- pristine surface of amorphous InGaZnO4, C atom (bonded to 3 F and C; C-F 1.33 to 1.34 Å, C-C 1.55 Å) of intact adsorbed hexafluoroacetylacetone (enol), areal coverage of 0.86 per square nanometer: r²SCAN ΔSCF on r²SCAN+rVV10 geometries (remark: not checked against measurements; one small patch, and a learned potential made the glass; at best metastable, as a reacted form is lower; a bond of the surface opens) core-level C 1s binding-energy shift (relative to C bonded to 3 F and C in gaseous Hhfac, 1.34, 1.34, 1.34 and 1.52 Å from its heavy neighbours) -1.39 eV, initial-state part of the C 1s shift (relative to C bonded to 3 F and C in gaseous Hhfac, 1.34, 1.34, 1.34 and 1.52 Å from its heavy neighbours) -0.38 eV, final-state (screening) part of the C 1s shift (relative to C bonded to 3 F and C in gaseous Hhfac, 1.34, 1.34, 1.34 and 1.52 Å from its heavy neighbours) -1.01 eV
- (2×2)-O/Ru(0001) (0.25 ML, hcp hollow), C atom (in CH3Ga; bonded to 3 H and Ga) of reacted GaMe3 (split into CH3Ga (on Ru) and 2 × CH3 (on Ru)), areal coverage of 0.99 per square nanometer: PBEsol ΔSCF on r²SCAN+rVV10 geometries (remark: not checked against measurements; other products may be lower) core-level C 1s binding-energy shift (relative to C bonded to 3 H and Ga in gaseous GaMe3, after adding the adsorbate-free surface's work function) -0.62 eV
- uncovered (111) face of iridium, C atom (bonded to F, and to 3 Ir of the surface) of intact adsorbed CF, areal coverage of 0.98 per square nanometer: RPBE ΔSCF on r²SCAN+rVV10 geometries (remark: not checked against measurements) core-level C 1s binding-energy shift (relative to C bonded to 4 H in gaseous CH4, after adding the adsorbate-free surface's work function) 0.18 eV
- Si0.5Ge0.5(100)-(2×1) slab whose dimer atoms each carry one H, C atom (bonded to 3 H and N; one of 2 alike) of intact adsorbed 1,3-dimethylimidazol-2-ylidene, areal coverage of 0.82 per square nanometer: r²SCAN ΔSCF on r²SCAN+rVV10 geometries (remark: not checked against measurements; one random arrangement of the alloy; at best metastable, as a reacted form is lower; a bond of the surface opens) core-level C 1s binding-energy shift (relative to C bonded to 3 H and N in gaseous IMe) -0.09 eV, initial-state part of the C 1s shift (relative to C bonded to 3 H and N in gaseous IMe) 1.75 eV, final-state (screening) part of the C 1s shift (relative to C bonded to 3 H and N in gaseous IMe) -1.84 eV